Computed values

Compound, Case, Functional, Remark, "ΔΔE_TS (covered − clean, each vs. gas phase) [eV]"
SiCl₄* dissociating into SiCl₃* and Cl* on Ru/Si-terminated RuSi (CsCl type) (110) precovered with 3.1 PF₃ per square nanometre, 0.97 nm² cell, rev-vdW-DF2, this method missed its lab check on clean surfaces' barriers; DFT didn't follow the whole path; the clean surface's value is doubtful, 0.30
reaction CH₃CH₂I* → CH₃CHI* + H* on Ru(0001) precovered with 1.3 DMBD per nm², "1.59 nm² cell, dmbd: 2,3-dimethylbutadiene", rev-vdW-DF2, "this method missed its lab check on clean surfaces' barriers; only an estimate, as no saddle converged; the clean surface's cell may differ in width; the clean surface's value is doubtful; further bonds break past the saddle; the top lies below the separated reactants or products", 0.65
surface reaction HBr(a) → Br(a) + H(a) over Si-terminated NbSi₂(101̄2) precovered by Br at 6.5 per nm², 1.53 nm² cell, optB88-vdW//rev-vdW-DF2, the same calculation in rev-vdW-DF2 missed its lab check on clean surfaces' barriers; the surface itself rearranges; the clean surface's value is doubtful, 0.56
"Ni(CH₂CHCH₂)₂(ads) → Ni(CH₂CHCH₂)(ads) + CH₂CHCH₂(ads) on NiSi(111) (Ni/Si termination, Ni precoverage 7.8 nm⁻²)", 1.16 nm² cell, optB88-vdW//rev-vdW-DF2, "the same calculation in rev-vdW-DF2 missed its lab check on clean surfaces' barriers; the barrier may be far too high, as the path may not begin at the reactant's lowest pose; it binds differently on the clean surface", -0.81
reaction Ti(C₆H₆)₂* → Ti(C₆H₆)* + C₆H₆* on Si-terminated C54-TiSi₂(111) precovered with 8.8 Si per nm², 1.82 nm² cell, r²SCAN+rVV10//rev-vdW-DF2, the same calculation in rev-vdW-DF2 missed its lab check on clean surfaces' barriers; the search may have missed a lower arrangement of the layer; DFT didn't follow the whole path; the clean surface's value is doubtful, -0.90
H transfer to the surface (W(CH₃)₆* → W(CH₂)(CH₃)₅* + H*) on the Si-terminated (112) slab of tetragonal WSi₂ with a preadsorbed Cl layer of 6.4 atoms nm⁻², 1.24 nm² cell, r²SCAN+rVV10//rev-vdW-DF2, "the same calculation in rev-vdW-DF2 missed its lab check on clean surfaces' barriers; the layer has a lower arrangement that the search missed; the surface itself rearranges; the layer rearranges into a higher form than its reference, and a lower one may exist; may include a further rebuilding of the surface; only an estimate, as no saddle converged; the clean surface's value is doubtful", 0.62
the reaction Ir(EtCp)(chd)* → Ir(cyclo[CH2CHCHCHCHCH])(EtCp)* + H* on Ir(211) precovered with 1.6 (EtCp) per nm², "1.82 nm² cell, chd: 1,3-cyclohexadiene", RPBE//rev-vdW-DF2, it binds differently on the clean surface; the clean surface's value is doubtful, 3.69
the reaction MoOCl4* → MoCl4* + O* on Mo(321) precovered with 10.8 NH per nm², 1.11 nm² cell, rev-vdW-DF2, "this method missed its lab check on clean surfaces' barriers; the layer rearranges into a higher form than its reference, and a lower one may exist; only an estimate, as no saddle converged; the clean surface's value is doubtful", 3.35
H loss from Si₃H₈* to give SiH₃SiHSiH₃* and H* on the Si-terminated (110) facet of Mo₃Si already carrying 8.9 Si adatoms per nm², 1.35 nm² cell, RPBE//rev-vdW-DF2, "the barrier may be too low, as DFT didn't follow the whole path; it binds differently on the clean surface", 1.41
H abstraction from CH₃OH* forming CH₂OH* and H* on Rh(211) functionalized with 1.7 acac per nm², "1.78 nm² cell, acac: acetylacetonate", r²SCAN+rVV10//rev-vdW-DF2, "the same calculation in rev-vdW-DF2 missed its lab check on clean surfaces' barriers; the barrier may be too high, as the path starts above the reactants' lowest state; the slab's lower magnetic state isn't used; the clean surface's cell may differ in width", 0.10
"Al(CH₃)₂Cl* → Al(CH₃)₂* + Cl* on F-precovered, Al-terminated Al₃Ti(110) (15.0 F/nm²)", 1.4 nm² cell, r²SCAN+rVV10//rev-vdW-DF2, "the same calculation in rev-vdW-DF2 missed its lab check on clean surfaces' barriers; the layer has a lower arrangement that the search missed; the surface itself rearranges; the layer rearranges into a higher form than its reference, and a lower one may exist; may include a further rebuilding of the surface; only an estimate, as no saddle converged; it binds differently on the clean surface; the clean surface's value is doubtful", 0.05
reaction Ni(dmap)2* → Ni(CH3N(CH3)CH2C(CH3)O)(dmap)* + H* on Al/Ni-terminated NiAl(110) precovered with 21.9 Ni per nm², "1.64 nm² cell, dmap: 1-dimethylamino-2-propoxide", rev-vdW-DF2, this method missed its lab check on clean surfaces' barriers; the clean surface was searched harder than the layer; it binds differently on the clean surface, -1.24
surface reaction RuCl₄* + Al* ⟶ RuCl₃* + AlCl* over Al-terminated RuAl(100) with 14.9 nm⁻² of preadsorbed Al, 1.07 nm² cell, r²SCAN+rVV10//rev-vdW-DF2, "the same calculation in rev-vdW-DF2 missed its lab check on clean surfaces' barriers; the layer is metastable; the clean surface's value is doubtful; the barrier may be too low, as DFT didn't follow the whole path; only an estimate, as no saddle converged; further bonds break past the saddle", 0.06
"SiH₂Cl₂* → SiH₂Cl* + Cl* step on Si-terminated CoSi₂(111) at an N,N'-diisopropylacetamidinate (iPr-amd) precoverage of 1.3 nm⁻²", "1.49 nm² cell, iPr-amd: N,N'-diisopropylacetamidinate", rev-vdW-DF2, this method missed its lab check on clean surfaces' barriers; the clean surface was searched harder than the layer; the clean surface's cell may differ in width, 0.12
reaction NiCp(NO)* → Ni(Cp)* + NO* on Si-terminated NiSi2(111) precovered with 15.6 Ni per nm², 1.15 nm² cell, optB88-vdW//rev-vdW-DF2, the same calculation in rev-vdW-DF2 missed its lab check on clean surfaces' barriers; it binds differently on the clean surface, -0.41
reaction Pt(CH3)3(Cp)* → Pt(CH3)3* + (Cp)* on Si-terminated PtSi(011) (axes b < a < c) precovered with 15.8 Si per nm², 1.58 nm² cell, RPBE//rev-vdW-DF2, the search may have missed a lower arrangement of the layer; the clean surface's value is doubtful; DFT didn't follow the whole path; it binds differently on the clean surface, 0.33
"AlH(CH₃)₂* → Al(CH₃)₂* + H* on I-precovered, Al-terminated Al₃Ta(110) (5.7 I/nm²)", 1.4 nm² cell, RPBE//rev-vdW-DF2, it binds differently on the clean surface, 0.62
cleavage of Si₂Cl₆* into SiCl₂SiCl₃* and Cl* on CoSi(100) with Co/Si termination and 1.9 preadsorbed EtCp per nm², 1.56 nm² cell, r²SCAN+rVV10//rev-vdW-DF2, the same calculation in rev-vdW-DF2 missed its lab check on clean surfaces' barriers; the slab's lower magnetic state isn't used; the clean surface's cell may differ in width, 0.31
bond cleavage in RhCl₃* yielding RhCl₂* and Cl* on the Al/Rh-terminated (110) facet of RhAl decorated with Rh adatoms at 15.8 nm⁻², 1.01 nm² cell, rev-vdW-DF2, this method missed its lab check on clean surfaces' barriers; the surface itself rearranges; the clean surface's value is doubtful, -0.51
H transfer to the surface (SiH₄* → SiH₃* + H*) on the Si-terminated (112) slab of tetragonal MoSi₂ with a preadsorbed I layer of 6.5 atoms nm⁻², 1.24 nm² cell, optB88-vdW//rev-vdW-DF2, the same calculation in rev-vdW-DF2 missed its lab check on clean surfaces' barriers; the layer has a lower arrangement that the search missed; the surface itself rearranges; it binds differently on the clean surface, 0.74
the reaction SiH3N(CH3)2* → N(CH3)2* + SiH3* on Si-terminated MnP-type RhSi(011) (axes b < a < c) precovered with 12.6 Si per nm², 1.58 nm² cell, r²SCAN+rVV10//rev-vdW-DF2, the same calculation in rev-vdW-DF2 missed its lab check on clean surfaces' barriers; the surface itself rearranges; the search may have missed a lower arrangement of the layer; DFT didn't follow the whole path; it binds differently on the clean surface, 0.72
the reaction TaBr5* + H* → TaBr4* + HBr* on Si-terminated TaSi2(10-12) precovered with 13.8 H per nm², 1.53 nm² cell, RPBE//rev-vdW-DF2, "the barrier may be too high, as the path starts above the reactants' lowest state; the layer rearranges into a higher form than its reference, and a lower one may exist; it binds differently on the clean surface", 1.12
reaction Si2H6* → 2 SiH3* on Ni-terminated δ-Ni2Si(100) (axes b < a < c) precovered with 5.7 Cl per nm², 1.05 nm² cell, rev-vdW-DF2, "this method missed its lab check on clean surfaces' barriers; a lower path, on which other bonds change too, may exist; the clean surface was searched harder than the layer", 1.70
reaction Al(CH3CH(CH2)CH3)3* → Al(CH3CH(CH2)CH3)2* + CH3CH(CH2)CH3* on Al/Sc-terminated Al3Sc(111) precovered with 2.0 (MeCp) per nm², 2.03 nm² cell, RPBE//rev-vdW-DF2, the surface itself rearranges; it binds differently on the clean surface, 1.35